An N atom (bonded to 2 H and N, and to Hf of the surface) of intact adsorbed N2H4 on pristine (1̄11) facet of m-HfO₂ (surface concentration Γ = 0.76 nm⁻²) was studied in PBEsol ΔSCF on r2SCAN+rVV10 geometries (remark: not checked against measurements), where its N 1s binding energy shift relative to N bonded to 2 H and N in gas-phase N₂H₄ equals 1.03 eV.
Within PBEsol ΔSCF on r2SCAN+rVV10 geometries, an N atom (bonded to H and 2 Si, and to Al of the surface) of intact adsorbed SiMe3(NHSiMe3) on Al₂O₃(0001) (α phase, clean surface) (surface concentration Γ = 0.73 nm⁻²) (remark: not checked against measurements) is found to have a core-level N 1s binding-energy shift (relative to N bonded to H and 2 Si in gaseous SiMe3(NHSiMe3)) of 1.21 eV.
An N atom (in a molecule with no bond to the surface; bonded to 3 H; accepting an H bond from O, donating an H bond to O) of intact adsorbed NH3 on silanol-terminated SiO₂ (α-cristobalite, (101) face) with 4.9 single ≡Si–OH sites per nm² (surface concentration Γ = 0.61 nm⁻²) was studied in HSE06 ΔSCF on r2SCAN+rVV10 geometries (remark: not checked against measurements), where its ΔEB(N 1s) relative to N bound to 3 H in NH₃(g) equals 0.33 eV.
An N atom (bonded to 1 H at 1.02 Å and 2 Si at 1.70 to 1.73 Å; 0.9 Å into the amorphous Si3N4 from the interface) in a stack of Si₃N₄-covered Si(111) was studied in PBEsol ΔSCF on HSE06 geometries (remark: atoms' shifts narrowly missed their lab check; one small model of the interface), where its N 1s binding energy shift relative to the average inside the amorphous Si₃N₄ equals -0.45 eV, its N 1s binding-energy shift in the initial-state approximation, referenced to the mean line inside the amorphous Si₃N₄ layer equals -0.27 eV and its total minus initial-state N 1s core-level shift (both relative to the mean line inside the amorphous Si₃N₄) equals -0.18 eV.
Within r2SCAN ΔSCF on r2SCAN+rVV10 geometries, an N atom (in N2, which has no bond to the surface; bonded to N; one of 2 alike) of reacted N2O (split into N2 (with no bond to the surface) and O (on Si)) on Si(100)-(2×1), with one H on each dimer atom (coverage 0.85 per nm²) (remark: not checked against measurements; other products may be lower; less sure, as electrons probably drifted into a level that the hole pulls down; a charge-transfer final state, so the main line may lie higher) is found to have a N 1s binding energy shift relative to N bonded to N in gas-phase N₂O of -2.58 eV and a final-state relaxation contribution to the N 1s chemical shift referenced to N bonded to N in the free N₂O molecule of -2.69 eV.
Within PBEsol ΔSCF on r2SCAN+rVV10 geometries, an N atom (in C4H12N2Si; bonded to 2 C and Si, and to Rh of the surface) of reacted SiH2(NMe2)2 (split into C4H12N2Si (on Rh) and 2 × H (on Rh)) on adsorbate-free Rh (111) facet (surface concentration Γ = 1.01 nm⁻²) (remark: not checked against measurements; other products may be lower) is found to have a core-level N 1s binding-energy shift (relative to N bonded to 2 C and Si in gaseous SiH2(NMe2)2, after adding the adsorbate-free surface's work function) of 0.16 eV.
An N atom (bonded to 2 C and Hf, and to Ru of the surface; one of 2 alike) of intact adsorbed Hf(NMe2)4 on Ru(0001), with a quarter layer of O in hcp hollows (2×2) (coverage 0.99 per nm²) was studied in PBEsol ΔSCF on r2SCAN+rVV10 geometries (remark: not checked against measurements), where its ΔBE(N 1s) vs. N bonded to 2 C and Hf in Hf(NMe2)4(g) after adding Φ of the adsorbate-free surface equals -0.01 eV.
Within r2SCAN ΔSCF, interstitial H next to interstitial H in β-Si3N4 [P63/m] (charge 0, atom: N with 3 Si at 1.73 to 1.74 Å, 2.5 Å from the defect) (remark: such values missed their lab check) is found to have a ΔEB(N 1s) relative to the same site in the perfect lattice of -0.08 eV, a N 1s BE shift referenced to the mean over N sites in the pristine host of 0.02 eV, an initial-state term of ΔEB(N 1s) (defective minus perfect crystal, same site) of -0.08 eV and a ΔEB(N 1s) due to final-state effects (vs. the same site in the pristine host) of 0.00 eV.
An N atom (bonded to 3 Si at 1.70 to 1.82 Å; 5.8 Å into the amorphous Si3N4 from the interface) in a stack of Si₃N₄ capped with SiO₂ was studied in r2SCAN ΔSCF on HSE06 geometries (remark: atoms' shifts narrowly missed their lab check; one small model of the interface), where its N 1s binding energy shift relative to the average inside the amorphous Si₃N₄ equals 0.35 eV.
An N atom (in C2H6N; bonded to 2 C, and to Al and Ru of the surface) of reacted Sn(NMe2)4 (split into C6H18N3Sn (on Al and Ru) and C2H6N (on Al and Ru)) on pristine RuAl(110) (surface concentration Γ = 1.00 nm⁻²) was studied in PBEsol ΔSCF on r2SCAN+rVV10 geometries (remark: not checked against measurements; other products may be lower), where its ΔBE(N 1s) relative to N bound to 2 C and Sn in TDMASn vapor after adding the pre-adsorption work function φ equals -0.36 eV.
Within HSE06 ΔSCF on r2SCAN+rVV10 geometries, an N atom (bonded to 2 C and Zr, and to In of the surface) of intact adsorbed Zr(NMe2)4 on bare amorphous InGaZnO4 (coverage 0.86 per nm²) (remark: not checked against measurements; one small patch, and a learned potential made the glass; partly dissociated, with a bond stretched by over 18%) is found to have a N 1s core-level shift relative to N bonded to 2 C and Zr in gas-phase Zr(NMe2)4 of 1.06 eV.
Within PBEsol ΔSCF on r2SCAN+rVV10 geometries, an N atom (bonded to 2 C and Si, and to Ti of the surface) of intact adsorbed SiMe3(NMe2) on clean C54-TiSi₂(001) (surface concentration Γ = 0.64 nm⁻²) (remark: not checked against measurements; the thin slab distorts; the surface is metastable, as it has a lower form; a bond of the surface opens) is found to have a N 1s core-electron binding energy shift (ΔCEBE) from N with 2 C and one Si as bonded neighbours in an isolated DMATMS molecule, adsorbate-free work function added of -0.09 eV.
An N atom (bonded to 1 H at 1.03 Å and 3 Si at 1.80 to 1.83 Å; bonded to the added H; 1.9 Å into the amorphous Si4O5N2 from the interface) at interstitial H (charge +1; 1.7 Å into the amorphous Si4O5N2 from the interface) in a stack of Si₄O₅N₂-covered Si(001) was studied in HSE06 ΔSCF (remark: atoms' shifts narrowly missed their lab check; one small model of the interface), where its N 1s core-level shift with respect to the mean binding energy in the interior of a-Si₄O₅N₂ without the defect equals 2.10 eV.
An N atom (bonded to 3 Si at 1.72 to 1.75 Å; 3.2 Å from the defect's centre; 3.3 Å into the amorphous Si3N4 from the interface at the Ga face (0001) of GaN) at an N vacancy (charge +1; 3.7 Å into the amorphous Si3N4 from the interface at the Ga face (0001) of GaN) in a stack of Si₃N₄ on polar-face GaN was studied in r2SCAN ΔSCF on HSE06 geometries (remark: atoms' shifts narrowly missed their lab check; one small model of the interface; includes a wider rearrangement of the stack; includes this model's interface dipole), where its N 1s binding energy minus its average over interior sites of the GaN without the defect equals 0.16 eV.
A N interstitial paired with a substitutional B impurity at the Al site (Nᵢ–B_{Al}) in aluminum nitride (charge -1, atom: N with 1 B at 1.47 Å, 1 N at 1.49 Å and 3 Al at 1.97 to 2.16 Å, part of the defect) was studied in r2SCAN ΔSCF (remark: such values missed their lab check), where its N 1s BE shift vs. pristine crystal equals -0.19 eV, its N 1s initial-state CLS vs. defect-free bulk equals -0.29 eV and its screening contribution to the N 1s binding-energy shift with respect to the pristine crystal equals 0.10 eV.
Within r2SCAN ΔSCF on r2SCAN+rVV10 geometries, an N atom (in C8H25HfN4; bonded to 2 C and Hf; one of 2 alike) of reacted Hf(NMe2)4 (turned into C8H25HfN4 (with H from the slab, on O and Ti)) on hydroxylated anatase TiO₂(001) at a terminal OH coverage of 4.7 nm⁻² (surface concentration Γ = 0.78 nm⁻²) (remark: not checked against measurements; the real surface's full reconstruction is left out; other products may be lower) is found to have a N 1s core-level shift with respect to N bound to 2 C and Hf in gas-phase Hf(NMe2)4 of 0.01 eV, a N 1s BE shift due to initial-state effects, relative to N with bonds to 2 C and Hf in Hf(NMe2)4 vapor of 1.05 eV and a part of the N 1s core-level shift arising from screening of the core hole, referenced to N bonded to 2 C and Hf in tetrakis(dimethylamino)hafnium vapor of -1.04 eV.
An N atom (bonded to 4 Ga at 1.95 to 1.96 Å; 6.1 Å into the Al0.25Ga0.75N from the interface at the N face (000-1) of Al0.25Ga0.75N) in a stack of Al₂O₃/Al₀.₂₅Ga₀.₇₅N(0001) stack was studied in PBEsol ΔSCF on HSE06 geometries (remark: atoms' shifts narrowly missed their lab check; one small model of the interface; the glass has partly ordered), where its N 1s binding energy shift relative to the average inside the Al₀.₂₅Ga₀.₇₅N layer equals 0.09 eV, its initial-state contribution to the N 1s core-level shift relative to the mean line inside the Al₀.₂₅Ga₀.₇₅N equals 0.20 eV and its final-state part of the N 1s CLS (vs. Al₀.₂₅Ga₀.₇₅N interior mean) equals -0.11 eV.